Simulation summary

a Pca2_1 HfO2 (100) slab in vacuum (6 cation layers) (biaxially strained by +1.5%, bare surfaces, polar axis [001]) was studied in r²SCAN+rVV10 (remark: not checked against measurements), where its in-plane stress along the 5.09 Å cell edge in the bulk crystal at the same strain (tensile positive) equals 6.83 GPa, its transverse in-plane stress in an equally strained bulk crystal (⊥ to the cell's 5.09 Å side, tension taken as positive) equals 7.06 GPa and its absolute in-plane shear stress of the equally strained bulk along the 5.09 Å lattice vector equals 0.01 GPa.